## CaAuZn$_2$Al [Imm2]
r²SCAN results
mean Ca Bader volume: 14.2 Å^3
mean Au Bader volume: 31.3 Å^3
mean Zn Bader volume: 19.4 Å^3
mean Al Bader volume: 12.6 Å^3

## Ag$_2$PbGeF$_8$ [P2/m]
r²SCAN shifted to the HSE06 gap results
refractive index n (λ → ∞): 1.64
ε$_∞$: 2.70
real part of the complex refractive index at 589 nm: 1.66
birefringence in the long-wavelength limit: 0.035
Δn at 589 nm: 0.036
Abbe's number: 44

## DyAl$_2$Si$_2$ [P$\bar{3}$m1]
r²SCAN results
average Dy Bader charge: 1.52 e
average Al Bader charge: 1.82 e
average Si Bader charge: -2.58 e

## Ni$_{13}$Pt$_3$ [Amm2]
r²SCAN results
ΔE$_f$: -0.04 eV per atom

## CuIn$_4$SbS$_8$ [R3m]
r²SCAN results
mean Cu Bader volume: 15.6 Å^3
mean In Bader volume: 16.2 Å^3
mean Sb Bader volume: 19.3 Å^3
mean S Bader volume: 27.1 Å^3

## Ru$_2$HfIn [Fm$\bar{3}$m]
r²SCAN results
L*: 75
a* coordinate in CIELAB color space: 6
CIELAB b*: 10
chroma in the CIE L*a*b* colour space: 11

## SrGa [Cmcm]
r²SCAN results
ε$_2$^inter(3 eV): 7.0
ε$_2$^inter(5 eV): 5.4

## KAuCO$_3$ [Ibca]
r²SCAN results
average K Bader charge: 0.88 e
average Au Bader charge: 0.49 e
average C Bader charge: 2.33 e
average O Bader charge: -1.23 e